DFT results

According to r2SCAN + transition-state theory, oxygen interstitial (O_i) in amorphous In-Zn oxide with In:Zn = 1:5 (mean over sites) (remark: a learned potential made the glass; not checked against measurements; it may sooner change its charge at most sites; a lower hop is often missed) has a decimal logarithm of the per-second rate at which the extra oxide ion moves on over the lowest barrier, charge -2, at 100 °C of -2.3, a decimal logarithm of the per-second rate at which the extra oxide ion moves on over the lowest barrier, charge -2, at 250 °C of 2.1 and a decimal logarithm of the per-second rate at which the extra oxide ion moves on over the lowest barrier, charge -2, at 400 °C of 4.5.
According to rev-vdW-DF2, adsorbed I on Cl-precovered (5.7 nm⁻²) Ni-terminated δ-Ni2Si(100) (cell axes ordered b < a < c) (1.05 nm² cell) has a nearest surface Ni distance from adsorbate I of 2.49 Å.